Simulation summary

r2SCAN+rVV10 gives the reaction Si-C + HF → Si-F + H-C of one molecule with one Si-C bond in hydrogenated amorphous SiCN with 21 atomic percent hydrogen (simulated as Si46N32C26H28) (at a representative 1.88 Å Si–C bond, with the attacked Si coordinated by 4 C, and the leaving C by 1 H and 3 Si at 92°, 113° and 137° to that bond) (remark: this method missed its lab check on reaction energies; the glass is a bond-switching model; this glass's gap and easiest reactions may be those of defects) an overall reaction energy from the free gas molecule and guest-free glass to the product (negative if downhill) of 0.22 eV.
HSE06 on r2SCAN geometries gives an O atom (bonded to 2 Ga; 3.60 Å from the defect) at an O vacancy holding one H (charge +1; as H on metal; the missing O was bonded to 3 In; nearest metals In at 2.0 Å, In at 2.1 Å, In at 2.5 Å, Ga at 3.2 Å and In at 3.5 Å) in amorphous In-Ga oxide (In:Ga = 1:1) (remark: such values missed their lab check; a learned potential made the glass) a NQCC C_Q for ¹⁷O of -5.61 MHz.
r2SCAN+rVV10 gives HCl-modified wurtzite ZnO(10-10) (8.9 molecules/nm² adsorbed on the clean surface) (surface area of 1.34 nm² per cell) (remark: a rebuilt layer, which a real surface needn't reach) an average Bader charge, before surface modification, on surface O atoms that receive 1 added H of -1.25 e, a final-state mean Bader charge of surface oxygen bonded to 1 added H of -1.26 e, a mean O–Zn back-bond length before modification, for back bonds that stay intact, surface O bonded to 1 of the added H of 1.922 Å and a mean d(O–Zn) of intact back bonds, post-modification, surface O with 1 added H of 1.968 Å.
RPBE ΔSCF on r2SCAN+rVV10 geometries gives a Cl atom (bonded to W, and to Ru of the surface; Cl-W 2.42 Å, Cl-surface Ru 2.44 Å) of intact adsorbed WOCl4 on clean RuAl(110) surface (areal coverage of 1.00 per square nanometer) (remark: not checked against measurements; at best metastable, as a reacted form is lower) a Cl 2p3/2 binding energy shift relative to Cl bonded to W in gas-phase WOCl4 (work function of the adsorbate-free surface added) of -2.68 eV.
r2SCAN ΔSCF predicts that an O atom (of a hydroxyl; neighbours Ga at 1.88 Å (which has 4 O), In at 2.18 Å (6 O); H at 0.997 Å; 1.0 Å from the defect) at interstitial H (charge +1; as a hydroxyl; nearest metals Ga at 2.3 Å, In at 2.5 Å, In at 2.8 Å, In at 3.1 Å and Zn at 3.2 Å) in melt-quenched amorphous InGaZnO4 (quench rate 3 K/ps) (remark: a learned potential made the glass; without the cell's charged background, about 0.2 eV higher per unit of positive charge) has an O 1s chemical shift in binding energy, referenced to the average of all O sites in the defect-free film of 1.24 eV.
ωB97X-D3(BJ) predicts that gaseous HfCl2(OEt)⁻ (singlet, anion of: dichloro(ethoxo)hafnium) has a Hf partial atomic charge (Hirshfeld) of 0.03 e, a Hirshfeld charge on each Cl atom of -0.36 e and a Hirshfeld charge of the OEt ligand of -0.32 e.
DFT-r2SCAN predicts that 4H-SiC (P63mc) with B on 0.781% of the Si sites (3.8×10²⁰ cm⁻³) (periodic array of neutral dopants, site beside 4 C (hexagonal), at the undoped r2SCAN lattice, site symmetry 3m) (remark: not checked against measurements; another form is close in energy, and other methods may prefer it) has a spin-orbit-induced change in the band-filling energy Ev − EF of the undoped host at equivalent rigid-band hole doping of 0.004 eV.
optB88-vdW//rev-vdW-DF2 gives the reaction Cu(P(CH3)3)Cp(g) + 3 AlH3(N(CH3)3)(g) → CuAl2(s) + AlCp(g) + 3 N(CH3)3(g) + P(CH3)3(g) + 9/2 H2(g) (remark: this method missed its lab check, putting depositions too far uphill) a ZPE-uncorrected reaction energy (electronic energies only) of 0.40 eV, a free energy of reaction, ΔGr, at 200 °C and a partial pressure of 1 bar for each gas of -3.00 eV, a free energy of reaction, ΔGr, at 300 °C and a partial pressure of 1 bar for each gas of -3.66 eV and a free energy of reaction, ΔGr, at 400 °C and a partial pressure of 1 bar for each gas of -4.31 eV.
optB88-vdW//rev-vdW-DF2 predicts that Rh(cyclo[CCH2CH2CHCHCH2CH2CH]) adsorbed on Rh(211) (remark: the same calculation in rev-vdW-DF2 missed its lab check) has a ΔEf (vs. Rh(s), CH4(g), H2(g)) of 6.00 eV.
DFT-HSE06 gives a V_N center in aluminum nitride (charge 0, spin 1/2, about Cs symmetry, nucleus: Al with 4 N at 1.88 to 1.90 Å, 5.89 Å from the atom with the most spin, mean of 2 alike) (remark: the isotropic part lacks core polarization) a ²⁷Al Fermi contact coupling A_iso of 9.81 MHz and a b(²⁷Al) = (A∥ − A_iso)/2 of 1.02 MHz.
PBEsol + defect scattering theory predicts that a Ni_Ta center in tantalum in Im-3m, #229 has a specific residual resistivity (dilute limit) of 3.37 μΩ cm per at.%.
DFT-r2SCAN predicts that an In atom (bonded to 6 O; 2.57 Å from the defect) at interstitial H (charge +1; as a hydroxyl; nearest metals In at 2.6 Å, In at 2.6 Å, In at 2.7 Å, In at 3.1 Å and In at 3.3 Å) in amorphous In2O3 (remark: such values missed their lab check, which had only other elements; a learned potential made the glass; the sign means little, as η is near 1) has a ¹¹⁵In C_Q of -137 MHz and an EFG asymmetry parameter η of 0.98.
DFT-r2SCAN gives an O vacancy in a stack of monoclinic HfO2(001) sandwiched between TaN(001) electrodes (interface #2, 1.9 Å from the electrode's outermost atomic layer, first shell of 2 Hf and 1 Ta, 7.5×10¹³/cm²) (remark: one site in one model; includes another atom's leaving its site; not checked against measurements) a formation energy with EF at the electrode Fermi level, relative to O2 molecules of 4.62 eV, an E_scav(O), this site → interstitial in the electrode interior (negative = exothermic) of 2.31 eV, a gettering energy of this site's O at pre-existing N vacancies in the electrode (negative = favorable) of 1.90 eV and an E(O moved to nearer interface) − E(O at this site) of -1.36 eV.
ωB97M-V/SMD//B3LYP-D4 with no outer waters gives [Cu(C2H4NO2)(OH)(H2O)2] in aqueous solution (square pyramidal, doublet, ligand bound by 1 amine N and 1 carboxyl O; ligand, in any protonation state: glycinate) an intrinsic atomic orbital partial charge on copper of 1.38 e, an intrinsic atomic orbital charge on the glycinate ligand of -0.71 e, a mean IAO charge of the aqua ligands of 0.06 e, an IAO fragment charge of the hydroxido ligand of -0.78 e, a maximum hydrogen IAO charge of 0.434 e and a spin population on Cu of 0.71.
transition-state theory on optB88-vdW//r2SCAN+rVV10 predicts that (cyclopentadienyl)trimethoxohafnium adsorbed on a full inhibitor layer of acetylacetone (enol) (bound by Hacac → C5H7O2* + ½ H2; 2.5 per nm²) on clean (0001) facet of Ru (surface cell area 1.57 nm², p = 10 Pa) (remark: not checked against measurements; with estimated vibrations) has a lg θeq for molecular adsorption at 250 °C, with no reactions considered of -5.3.
B2GP-PLYP-D3(BJ)//ωB97X-D3(BJ) gives dissociative ionisation of gas-phase Co2(CO)8 by electron impact, giving Co(CO)4⁺, neutral Co(CO)4 and 2 outgoing electrons (remark: not checked against measurements; the double hybrid and the other functionals disagree; spin-contaminated; a ground state's spin is unsure) a 0 K thermochemical threshold energy of 11.78 eV.